Calculated properties

[DFT (r2SCAN)] Ru2AlSi (110) surface (P4/mmm), 4.1 Å film: average nearest-neighbor distance ⟨d_NN⟩ = 2.456 Å, geometric slab thickness excluding atomic radii = 2.099 Å, closest atom–atom distance = 2.426 Å